Simulation summary

KNaTlGaF6 [P42/mmc] / r²SCAN / r2SCAN electronic dielectric constant 2.43
Ir2S3Si3 [R-3, rhombohedral], (10-14) surface plane / r2SCAN+rVV10 / surface formation energy 1.5 J m-2
Sr-Ca-Ni-Cu compound Sr2CaNiCu2 [Cmcm, orthorhombic] / r²SCAN / bulk modulus K 32 GPa
NbSb4TiZn2Zr8 [P4_2/mcm, tetragonal] / r2SCAN+rVV10 / mean atomic volume 20 Å³/atom
hafnium tin silicide Hf2SnSi [Pmma, orthorhombic] / r²SCAN / mean atomic volume 20 Å³/atom
strontium gallium germanide Sr2Ga3Ge [Fmmm, orthorhombic] / r²SCAN / net spin moment 0.0 μB per atom
Zn3Ga4N6 [P63mc] / r²SCAN / density 6.22 g/cc / energy above the convex hull of competing phases 39 meV atom⁻¹ / cohesive energy per atom 3.80 eV/atom
wurtzite SeZn / r2SCAN+rVV10 / heat of formation -0.8 eV/atom; vs measured: SeZn (F-43m): formation enthalpy = -163 kJ/mol (298 K)
Co2PbSnTa2W2 [Pmm2, orthorhombic] / r²SCAN / heat of formation 0.2 eV/atom
sodium aluminum antimonide Na3Al3Sb4 [I-43d, cubic] / r²SCAN / computed minimum direct band gap 0.99 eV
AgAsBa2Li2Te2 [P3m1, trigonal] / a fit to the RPA's screening (on r2SCAN's bands) / screening wavenumber 1.14 Å⁻¹
AlAsO10Y4 [Cc, monoclinic], (11-1) surface plane / r²SCAN / surface formation energy 1.2 J m-2
KLa12O24Sn2V [R3, rhombohedral] / r²SCAN / net spin moment 0.0 μB per atom
Zr4C3S [P63/mmc], (0001) surface / r²SCAN / workfunction 5.0 eV
As5P3PdPt3 [R3, rhombohedral] / r²SCAN / heat of formation -0.6 eV/atom
sodium lithium scandium telluride NaLiSc2Te4 [P3m1, trigonal] / r2SCAN+rVV10 / density 4.61 g/cc / energy above the convex hull of competing phases 37 meV atom⁻¹ / cohesive energy per atom 4.01 eV/atom
Ge4Si3Sn [P6_3mc, hexagonal] / r2SCAN+rVV10 / density 4.50 g/cc / energy above the convex hull of competing phases 56 meV atom⁻¹ / cohesive energy per atom 4.21 eV/atom
barium beryllium hafnium oxide Ba24BeHf5O36 [P-1, triclinic] / r2SCAN0 / mean atomic volume 18 Å³/atom
silver aluminum tin sulfide AgAlSn2S4 [P2_1/c, monoclinic], start: r²SCAN / G0W0@r2SCAN / minimum direct G0W0 band gap (r2SCAN starting point) 2.86 eV / difference between the direct and fundamental band gaps (G0W0 from r2SCAN) 0.15 eV
strontium niobium oxide Sr2Nb2O7 [Fd-3m, cubic] / PBEsol / heat of formation -2.9 eV/atom
AlBa12Ga3O24Te2 [Pm, monoclinic], (001) surface plane / r2SCAN+rVV10 / electron affinity Eea calculated with a semilocal XC functional 0.29 eV / IE (semilocal DFT) 3.34 eV
gallium tungsten nitride GaWN3 [Cmme, orthorhombic] / r²SCAN / mean atomic volume 18 Å³/atom
Ge2Li8Se7Te [P2_1/m, monoclinic] / r2SCAN+rVV10 / heat of formation -1.0 eV/atom
potassium chromium phosphide KCrP [P4/nmm, tetragonal] / r2SCAN+rVV10 (remark: the magnetic order is undecided) / maximum magnetic moment on an individual atom 2.37 μ_B / net magnetization 0.36 T / magnitude of the spin polarization at the Fermi level 10 % / min(E_non-FM) − EFM 0.0 meV per magnetic atom